Simulation summary

## Cs4Mg2CoMn(CN)12 (P4/mmm, No. 123)
r²SCAN results
volume: 17.6 Å3/atom

## CdMoTe2 (C2/m, No. 12)
r2SCAN+rVV10 results
computed bandgap energy: 0.00 eV

## TiCo5Bi (P-3, No. 147)
r²SCAN results
remark: the magnetic order is undecided
net spin moment: 1.06 μB per atom

## Cu2SnPS4F (P21/c, No. 14), ISPIN = 1
r2SCAN+rVV10 results
computed bandgap energy: 1.13 eV

## Co5Rh6Al5 (Pmma)
GGA-PBEsol results
formation enthalpy: -0.65 eV/atom

## K3DyF6 (P-3m1, No. 164)
HSE results
remark: 4f levels left out
computed bandgap energy: 8.17 eV

## VMoS4F (P1)
r2SCAN+rVV10 results
crystal density: 3.92 g/cm³
formation energy with respect to competing phases: 100 meV atom⁻¹
E_coh per atom: 4.71 eV/atom
electronic density of states at the Fermi level N(EF): 0.14 per eV per atom

## Cs2BaSnTe4 (I-42m, No. 121), (101) surface plane
r2SCAN+rVV10 results
surface energy σ: 0.37 J/m2

## molybdenum dinitride (P-6m2, No. 187)
r²SCAN results
crystal density: 7.26 g/cm³
formation energy with respect to competing phases: 41 meV atom⁻¹
E_coh per atom: 5.47 eV/atom

## Zn4SiN4 (P42/nmc, No. 137)
r²SCAN results
net spin moment: 0.00 μB per atom

## MnTh2N3 (Immm), (001) surface
r²SCAN results
surface energy σ: 1.48 J/m2

## TiGa2Sn2 (Fmmm)
r²SCAN results
crystal density: 6.10 g/cm³
formation energy with respect to competing phases: 130 meV atom⁻¹
E_coh per atom: 3.54 eV/atom
electronic density of states at the Fermi level N(EF): 0.30 per eV per atom

## CuNi4Se5 (P21/m)
r2SCAN+rVV10 results
crystal density: 6.94 g/cm³
E_coh per atom: 4.04 eV/atom
electronic density of states at the Fermi level N(EF): 0.287 per eV per atom

## Ta5C3 (C2/m, No. 12)
r²SCAN results
volume: 13.2 Å3/atom

## Au2TaF3 (P21/m, No. 11)
r²SCAN results
volume: 17.1 Å3/atom

## Ni2CoS6 (Pnnm, No. 58)
r²SCAN results
net spin moment: 0.00 μB per atom